DFT results

We ran a learned potential, on a structure that the potential relaxed and DFT didn't on the barium gold indium phosphide Ba6AuIn4P7 (space group P1) and found that its volume by a learned potential, on a structure that it relaxed and DFT didn't is 29.60 Å³ per atom, its formation energy by a learned potential, on a structure that it relaxed and DFT didn't is -0.867 eV per atom and its energy above rivals by a learned potential, on a structure that it relaxed and DFT didn't is 88 meV per atom.

We ran DFT (r2SCAN) on SrTa2O4 (space group Pmmn) and found that its bulk modulus is 168 GPa.

We ran r2SCAN+U on CrVO3 (space group Ibca) and found that its density is 4.91 g/cm³ and its energy above competing phases is 24 meV/atom.

When Ti3InGa2 (space group Pmma) is calculated with DFT (r2SCAN), the formation energy is -0.41 eV/atom.

We ran rev-vdW-DF2 on Hf2N3H2 (space group R-3m) and found that its density is 9.33 g/cm³, its energy above competing phases is 62 meV/atom and its states at Fermi level is 0.14 per eV per atom.

When a neutral vacant Zn site in magnesium zinc telluride Mg3ZnTe4 (space group P-43m) is calculated with r2SCAN+rVV10, the change of the net moment by a vacancy is 2 μB.

We ran DFT (r2SCAN) on Cd2As2Te (space group P2221) and found that its formation energy is -0.23 eV/atom.

When GdIn15Te8Se16 (space group Cm) is calculated with r2SCAN+rVV10 (remark: the magnetic order is undecided), the net magnetic moment is 0.17 μB/atom.

When andalusite (Al2SiO5) is calculated with hybrid DFT (HSE06), the calculated least direct gap is 6.83 eV. When it is measured, the band gap is 9.2 eV (andalusite, 300 K, normal-incidence specular reflectance).

We ran DFT (r2SCAN) on the yttrium hafnium nitride Y12Hf15N28 (space group R-3m) and found that its volume is 12.8 Å³/atom.

We ran DFT (r2SCAN) on the (001) face of zirconium tantalum carbide Zr4TaC5 (space group I4/m) and found that its adsorption energy of whole NH3 in r2SCAN is -0.83 eV.

When Cs6ZnAs2Se (space group R-3m) is calculated with hybrid DFT (HSE06), the calculated least direct gap is 1.91 eV and the calculated band gap with spin-orbit coupling is 1.53 eV.